{"formula": "Mn3NbO8", "sg": "P2", "xc": "hybrid DFT (HSE06)", "calculated least direct gap [eV]": 2.38, "density [g/cm³]": 5.39, "energy above competing phases [meV/atom]": 48}
{"formula": "Zn2SnP2Te", "sg": "I-4m2", "case": "temperature: 300", "xc": "Boltzmann equation in PET-MAD, on a structure that the potential relaxed and DFT didn't", "mean lattice thermal conductivity at 300 K by the Boltzmann equation in a learned potential [W/(m K)]": 20.29, "lattice thermal conductivity in its best direction at 300 K by the Boltzmann equation in a learned potential [W/(m K)]": 23.45, "lattice thermal conductivity in its worst direction at 300 K by the Boltzmann equation in a learned potential [W/(m K)]": 13.99, "ratio of the best direction's lattice thermal conductivity to the worst's at 300 K by the Boltzmann equation in a learned potential": 1.68, "mean lattice thermal conductivity with one isotope of each element at 300 K by the Boltzmann equation in a learned potential [W/(m K)]": 22.21, "mean width of the phonons, as a share of their frequency, at 300 K by the Boltzmann equation in a learned potential [%]": 0.50}
{"formula": "YNb5C6", "sg": "C2/m", "case": "spin-orbit: if heavy", "xc": "anisotropic Eliashberg theory in r2SCAN", "superconducting temperature by anisotropic Eliashberg theory in r2SCAN, with any correction for spin-orbit coupling [K]": 11.6}
{"formula": "Li2YAg2Te4", "sg": "P-3m1", "xc": "r2SCAN+D4", "magnetic moment [μB/atom]": 0.00}
{"formula": "LiGe (114) surface", "sg": "I4_1/amd", "xc": "DFT (r2SCAN)", "remark": "perhaps lowered by a distortion", "surface energy [J/m2]": 0.25}
{"formula": "KSbTe2 (10-14) surface", "sg": "R-3m", "xc": "r2SCAN+rVV10", "surface energy [J/m2]": 0.27}
{"formula": "Y2CuP2", "sg": "P63/mmc", "xc": "DFT (r2SCAN)", "density [g/cm³]": 5.19, "energy above competing phases [meV/atom]": 49, "cohesive energy [eV/atom]": 5.24, "states at Fermi level [per eV per atom]": 0.30}
{"formula": "rutile TiO2", "sg": "P42/mnm", "xc": "r2SCAN+U", "remark": "without LO-TO splitting", "highest zone-center phonon [cm-1]": 811, "expt.": "highest zone-centre phonon = 826 cm⁻¹ (rutile, Raman-active B2g mode)"}
{"formula": "Ir6Sn5Bi", "sg": "P-6", "xc": "DFT (r2SCAN)", "volume [Å³/atom]": 20.3}
{"formula": "WMoGe2As2", "sg": "Cm", "xc": "hybrid DFT (HSE06)", "formation energy [eV/atom]": -0.14}
{"formula": "chalcopyrite Ga2SbAs", "xc": "r2SCAN+rVV10", "volume [Å³/atom]": 25.3}
{"formula": "Zr2CoGa8 (101) surface", "sg": "P4/mmm", "case": "no spin", "xc": "DFT (r2SCAN)", "surface energy [J/m2]": 1.21}
{"formula": "AlGeO3", "sg": "P6_3/mcm", "xc": "hybrid DFT (HSE06)", "calculated band gap [eV]": 5.03}
{"formula": "Y2Sc4SiS5", "sg": "Cmmm", "xc": "DFT (r2SCAN)", "bulk modulus [GPa]": 94}
{"formula": "KNa8V3O3S9", "sg": "P21", "xc": "hybrid DFT (HSE06)", "magnetic moment [μB/atom]": 0.00}
{"formula": "Tl2HgSnTe4", "sg": "I-42m", "xc": "r2SCAN+rVV10", "calculated band gap [eV]": 0.22}
{"formula": "Li2Zn2Ga2AsP3", "sg": "P-4m2", "case": "temperature: 300", "xc": "Boltzmann equation in PET-MAD, on a structure that the potential relaxed and DFT didn't", "share of the lattice thermal conductivity that is tunnelling between modes at 300 K by the Boltzmann equation in a learned potential [%]": 1.40, "share of the heat-carrying phonons' scattering that is by four-phonon collisions at 300 K by the Boltzmann equation in a learned potential [%]": 6.3, "free path beyond which half of the heat is carried at 300 K by the Boltzmann equation in a learned potential [nm]": 124.6, "lattice thermal conductivity along a at 300 K by the Boltzmann equation in a learned potential [W/(m K)]": 10.10, "lattice thermal conductivity along b at 300 K by the Boltzmann equation in a learned potential [W/(m K)]": 10.10, "lattice thermal conductivity along c at 300 K by the Boltzmann equation in a learned potential [W/(m K)]": 7.99}
{"formula": "Na2CuTiO4", "sg": "C2/c", "xc": "r2SCAN+U", "largest atomic moment [μB]": 0.68, "magnetisation [T]": 0.00, "lead of parallel spins over the best other order [meV per magnetic atom]": -7}
{"formula": "LaMg5Sb9Se9S11", "sg": "Cm", "xc": "MPB, on r2SCAN with the gap of HSE06", "least pitch of two waveguides at 1310 nm [nm]": 1080}
{"formula": "NaAgF4", "sg": "I4/mcm", "case": "gap: G0W0, wavelength: 193, thickness: 500", "xc": "an independent-particle absorption spectrum (r2SCAN, shifted to G0W0's gap)", "calculated height of the onset of absorption above the band gap [eV]": 0.29, "refractive index at 193 nm": 2.26, "birefringence at 193 nm": 0.306}
{"formula": "TaVO5", "sg": "P21/c", "xc": "r2SCAN+U", "magnetic moment [μB/atom]": 0.00}
{"formula": "CoPTe", "sg": "P213", "xc": "DFT (r2SCAN)", "shear modulus [GPa]": 105, "Young's modulus [GPa]": 247}
{"formula": "Sc4SbSeI4", "sg": "P2/m", "xc": "DFT (r2SCAN)", "formation energy [eV/atom]": -1.41}
{"formula": "columbite-type NiNb2O6", "xc": "r2SCAN+U", "remark": "the magnetic order is undecided", "largest atomic moment [μB]": 1.70, "magnetisation [T]": 0.23, "lead of parallel spins over the best other order [meV per magnetic atom]": 0.0}
{"formula": "SiTe", "sg": "R3m", "xc": "hybrid DFT (HSE06)", "calculated band gap [eV]": 0.12, "expt.": "SiTe (amorphous): optical gap = 1.24 eV (mobility edge to mobility edge transition, pump-probe reflectivity)"}
{"formula": "Sc2GaAl (013) surface", "sg": "Amm2", "xc": "DFT (r2SCAN)", "surface energy [J/m2]": 1.45}
{"formula": "W6MoTe14", "sg": "P6_3/m", "xc": "hybrid DFT (HSE06)", "magnetic moment [μB/atom]": 0.00}
{"formula": "YZrFe4", "sg": "F-43m", "xc": "phonons alone in PBEsol, with the spins held in order, at 300 K", "remark": "relaxed again to a volume 8% smaller than its try's", "phonon-limited mean free path of electrons at 300 K [nm]": 6.2, "phonon-limited resistivity at 300 K [μΩ cm]": 20.06}
{"formula": "MgNiO2", "sg": "R-3m", "case": "temperature: 300", "xc": "DFT (r2SCAN)", "remark": "without scattering by spins", "lattice thermal conductivity in its best direction at 300 K by the Boltzmann equation in r2SCAN [W/(m K)]": 24.97, "mean lattice thermal conductivity with one isotope of each element at 300 K by the Boltzmann equation in r2SCAN [W/(m K)]": 25.02, "lattice thermal conductivity along a at 300 K by the Boltzmann equation in r2SCAN [W/(m K)]": 24.97, "lattice thermal conductivity along b at 300 K by the Boltzmann equation in r2SCAN [W/(m K)]": 24.97, "lattice thermal conductivity along c at 300 K by the Boltzmann equation in r2SCAN [W/(m K)]": 20.79}
{"formula": "Ta3Ge", "sg": "Cmcm", "xc": "DFT (r2SCAN)", "shear modulus [GPa]": 93, "Young's modulus [GPa]": 243}
{"formula": "Sn13Te10S3", "sg": "R3", "xc": "hybrid DFT (HSE06)", "calculated least direct gap [eV]": 0.40}
{"formula": "TiNi8Ga3", "sg": "P2/m", "xc": "DFT (r2SCAN)", "magnetic moment [μB/atom]": 0.00}